Calculated properties

| formula | space group | system | functional | remark | result |
|---|---|---|---|---|---|
| Ni2AgSn | Amm2, #38 | - | DFT-r2SCAN | - | lattice constant a 4.369 Å; lattice constant b 5.432 Å; lattice constant c 9.830 Å; density 9.791 g/cm³; mean distance to the nearest neighbour 2.635 Å |
| Cr3Ir13 | Amm2, #38 | - | DFT-r2SCAN | doubtful | formation energy -0.12 eV per atom |
| Ti3Ag3Co2 | R-3m | - | SevenNet-l3i5 (machine-learned potential) | - | formation energy 0.18 eV per atom |
| CuGa2PS2 | I-4m2, #119 | - | MACE-MPA-0 (machine-learned potential) | - | formation energy -0.52 eV per atom |
| CeIrSn3 | I4mm | - | DFT-r2SCAN | - | net magnetic moment 0.20 μB per atom |
| Ru7Pb3 | C2/m, #12 | - | DFT-r2SCAN | - | formation energy 0.58 eV per atom |
| KYHfTiO6 | F-43m, #216 | at the lattice parameters of KLaHfTiO6 | TASK | - | mean electron effective mass 0.62 electron masses |
| Ba4Co4SiGe3 | I4mm | +1% biaxial strain in the (001) plane | DFT-PBEsol | - | density of states within about 0.4 eV of the Fermi level 0.816 states/eV per atom; energy relative to the unstrained cell 1.463 meV/atom; mean in-plane stress, positive in tension 0.896 GPa |
| L12 VPd3 | - | +4.5% uniaxial deformation along [001] | TPSS | - | density of states within about 0.2 eV of the Fermi level 1.006 states/eV per atom; mean Fermi velocity 2.385 10⁵ m/s; spin polarisation near the Fermi level 81.90 %; largest spin moment on one atom 1.363 μB; energy relative to the unstrained cell 12.94 meV/atom; uniaxial stress, positive in tension 6.867 GPa |
| Mg5ZnS4Te2 | P3m1 | - | DFT-PBEsol | - | hole mass (harmonic mean over directions) 0.444 m_e; shear modulus (Hill average) 13.81 GPa; Young's modulus (Hill average) 37.92 GPa; elastic constant C11 71.76 GPa; elastic constant C12 39.44 GPa |
| Zr3GeN | Cmcm, #63 | - | DFT-PBEsol | - | density of states within about 0.2 eV of the Fermi level 0.440 states/eV per atom; shear modulus (Hill average) 96.44 GPa; Young's modulus (Hill average) 243.1 GPa; Poisson's ratio (Hill average) 0.260; longitudinal speed of sound in a polycrystal 6.397 km/s; transverse speed of sound in a polycrystal 3.642 km/s |
| SnZnO2 | P21/m | - | r2SCAN+D3(BJ) | - | lattice constant a 4.786 Å; lattice constant b 3.401 Å; lattice constant c 7.352 Å; density 6.097 g/cm³; mean distance to the nearest neighbour 2.033 Å; β of the conventional cell 100.5 ° |